DFT results

Within r²SCAN, Co2IrNi5 [Immm] is found to have a quadrupole coupling size (Ir) of 204 MHz and a highest NQR line (Ir) of 118 MHz.
HfIr2LaTa [I-4m2] was studied in r²SCAN, where its quadrupole coupling size (Hf) equals 2269 MHz and its highest NQR line (Hf) equals 486 MHz.
Cs3AuO (cesium auride oxide) [P6_3/mmc] was studied in r2SCAN+rVV10, where its quadrupole coupling size (Au) equals 36.3 MHz and its highest NQR line (Au) equals 18.2 MHz.
Within r²SCAN, Ir2Ni2Rh5 [P-1] is found to have a quadrupole coupling size (Ir) of 56.6 MHz and a highest NQR line (Ir) of 31.4 MHz.
Within r²SCAN, Au2IrSc3 [P4/mmm] is found to have a quadrupole coupling size (Au) of 12.3 MHz and a highest NQR line (Au) of 6.17 MHz.
LaIrIn2 [Cmcm] was studied in r²SCAN, where its quadrupole coupling size (Ir) equals 591 MHz and its highest NQR line (Ir) equals 299 MHz.
AgCIrLa2 [P4/mmm] was studied in r²SCAN, where its quadrupole coupling size (Ir) equals 1362 MHz and its highest NQR line (Ir) equals 681 MHz.
HfIr2Si2 [I4/mmm] was studied in r²SCAN, where its quadrupole coupling size (Ir) equals 99.3 MHz and its highest NQR line (Ir) equals 49.7 MHz.
Au2Ba2Sn [C2/c] was studied in r²SCAN, where its quadrupole coupling size (Au) equals 576 MHz and its highest NQR line (Au) equals 298 MHz.
Within r²SCAN, Ca4GeSb [C2/c] is found to have a quadrupole coupling size (Sb) of 92.6 MHz and a highest NQR line (Sb) of 25.7 MHz.
Within r²SCAN, AuCuZn6 [P-1] is found to have a quadrupole coupling size (Au) of 207 MHz and a highest NQR line (Au) of 104 MHz.
CuIr2Ru [P4/mmm] was studied in r²SCAN, where its quadrupole coupling size (Ir) equals 199 MHz and its highest NQR line (Ir) equals 99.3 MHz.
CoGa2La3 [C2/c] was studied in r²SCAN, where its quadrupole coupling size (Ga) equals 17.0 MHz and its highest NQR line (Ga) equals 8.97 MHz.
Au2Cd3Cs2 [C2/m] was studied in r²SCAN, where its quadrupole coupling size (Au) equals 358 MHz and its highest NQR line (Au) equals 180 MHz.
RbAuCl4 (rubidium tetrachloroaurate) [C2/c] was studied in r2SCAN+rVV10, where its quadrupole coupling size (Au) equals 46.7 MHz and its highest NQR line (Au) equals 24.6 MHz.
Within r²SCAN, AuMg4Zn [I422] is found to have a quadrupole coupling size (Au) of 133 MHz and a highest NQR line (Au) of 66.4 MHz.
Within r2SCAN+U+rVV10, Na2MnAuBr6 [P1] is found to have a quadrupole coupling size (Au) of 396 MHz and a highest NQR line (Au) of 200 MHz.
LaIrSn2 [Cmcm] was studied in r²SCAN, where its quadrupole coupling size (Ir) equals 190 MHz and its highest NQR line (Ir) equals 102 MHz.
Al3IrPd2Sc3 [P-62m] was studied in r²SCAN, where its quadrupole coupling size (Ir) equals 429 MHz and its highest NQR line (Ir) equals 214 MHz.
Within r²SCAN, Al2Ir3La [P6/mmm] is found to have a quadrupole coupling size (Ir) of 383 MHz and a highest NQR line (Ir) of 217 MHz.
MgHgBr4 [R-3m] was studied in r2SCAN+rVV10, where its quadrupole coupling size (Hg) equals 16.6 MHz and its highest NQR line (Hg) equals 8.28 MHz.
C4H14Cl4HgN2 [P2_1/c] was studied in r2SCAN+rVV10, where its quadrupole coupling size (Hg) equals 252 MHz and its highest NQR line (Hg) equals 127 MHz.
Within r²SCAN, Ir2NiV3 [Cmmm] is found to have a quadrupole coupling size (Ir) of 100 MHz and a highest NQR line (Ir) of 50.8 MHz.
Within r²SCAN, Zr4IrCu [I422] is found to have a quadrupole coupling size (Ir) of 189 MHz and a highest NQR line (Ir) of 94.6 MHz.